First-principles data

rhombohedral CdTl₂In₂As₄Se in R3m, No. 160 / MACE-MPA-0+D3(BJ) (machine-learned potential) / isotropic shear modulus μ (Hill approximation) 13.77 GPa / Young's modulus (Voigt–Reuss–Hill average) 38.02 GPa / stiffness matrix element C11 76.82 GPa / stiffness matrix element C12 44.09 GPa / stiffness matrix element C13 38.83 GPa / stiffness matrix element C33 80.21 GPa
monoclinic TeSe in C2, No. 5, neutral Te-site vacancy (site 2 of 2), 36-atom cell, Se-rich / GGA-PBE (remark: doubtful) / formation enthalpy 0.62 eV
tetragonal hafnium titanium oxide (HfTiO₄) in I-4m2, No. 119, In on the Hf site, 1 in 5 / PET-OMat-S+D3(BJ) (machine-learned potential) / energy of substitution 7.57 eV
fluorite-type LuH2 in Fm-3m, (111) surface, 11.6 Å film / PET-OMat-S (machine-learned potential) / surface energy σ 0.87 J m-2
orthorhombic tantalum niobium sulfide (TaNb₃S₈) in Cmmm, No. 65, (100) surface plane, 8.5 Å film / GGA-PBEsol / D(E) averaged from about 0.2 eV below to about 0.2 eV above E_F 0.706 states/eV per atom
tetragonal RhCuAl₂ intermetallic in P4/mmm, No. 123, Fe on the Rh site, 25% Fe / GGA-PBE / D(E) averaged from about 0.4 eV below to about 0.4 eV above E_F 0.366 states/eV per atom / spin polarisation near the Fermi level 1.79 % / total magnetic moment per cell 0.199 Bohr magnetons / max. atomic spin moment m_s 0.253 Bohr magnetons
Na2LiRh3O6 in C2/m / r²SCAN / formation energy -1.36 eV per atom
tetragonal iron fluoride (FeF₂) in P4₂/mnm, No. 136, (001) surface plane, 5.6 Å film / GGA-PBE (remark: not the ground state; doubtful: it includes the strain energy of another functional's geometry) / surface energy σ 0.40 J m-2
monoclinic Ru₂GeSi in P2₁, No. 4 / GGA-PBEsol / isotropic shear modulus μ (Hill approximation) 98.75 GPa / Young's modulus (Voigt–Reuss–Hill average) 256.4 GPa
SnTiSiO6 in P1 / MACE-MPA-0 (machine-learned potential) / aggregate shear-wave velocity V_S 2.115 km s⁻¹ / Debye temperature derived from elastic moduli 272.5 K
orthorhombic Ti₂CuAl intermetallic in Pmmm, No. 47, (110) surface plane, 9.2 Å film / r²SCAN / D(E) averaged from about 0.2 eV below to about 0.2 eV above E_F 1.016 states/eV per atom
1T-HfS₂ in P-3m1, No. 164, two-dimensional crystal, 1 layer / r2SCAN+rVV10 / cleavage energy 0.28 J m-2
trigonal ZrSSe in P3m1, No. 156, two-dimensional crystal, 1 layer / r2SCAN+D3(BJ) / harmonic mean of the directional hole effective masses 0.232 m₀
rhombohedral Hg₂STe in R3m, No. 160, (11-20) surface plane, 4.4 Å film / GGA-PBEsol / average nearest-neighbor distance 2.545 Å / z_max − z_min of the slab's atomic positions 3.020 Å / shortest interatomic distance d_min 2.463 Å
trigonal tin silicide (SnSi₂) in P3m1, No. 156, Sb on the Sn site (site 1 of 4), 1 in 12 / r²SCAN / D(E) averaged from about 0.4 eV below to about 0.4 eV above E_F 0.181 states/eV per atom
hafnium zirconium sulfide (HfZrS₄), Ta on the Hf site in a sheet, 16.7% Ta / GGA-PBE / electron work function 5.31 eV
Sr4Al2TaNbO12 in I4/mmm / WC (remark: doubtful: it includes the strain energy of another functional's geometry) / alloy formation enthalpy from the P4/mmm parent compounds Sr₂AlNbO₆ and Sr₂AlTaO₆ 0.129 meV/atom
tetragonal K₂MgH₂F₂ in I4/mmm, No. 139, (001) surface plane, 6.6 Å film / SevenNet-l3i5 (machine-learned potential) / surface energy σ 0.14 J m-2
KBiS2, (11-20) film, about 10 Å thick, with Rb for the outermost K / WC / EA 2.79 eV
NiPd in R-3m, (11-20) surface, 3.9 Å film / GGA-PBE / D(E) averaged from about 0.2 eV below to about 0.2 eV above E_F 1.804 states/eV per atom / spin polarisation near the Fermi level -75.68 % / max. atomic spin moment m_s 0.946 Bohr magnetons
rhombohedral MgSnSSe in R3m, No. 160, (11-20) surface plane, 3.9 Å film / vdW-DF2 (remark: doubtful: it includes the strain energy of another functional's geometry) / surface energy σ 0.15 J m-2
trigonal SnSi₅Ge₆ in P3m1, No. 156, neutral Ge-site vacancy (site 4 of 6), 36-atom cell, from the pure elements / revPBE (remark: doubtful: it includes the strain energy of another functional's geometry) / formation enthalpy 2.36 eV
HfNI in R-3m, sheet, 1 layer / DFT-LDA / EA 4.34 eV
α-ThSi2-type SrSi₂ / TPSS / D(E) averaged from about 0.4 eV below to about 0.4 eV above E_F 0.293 states/eV per atom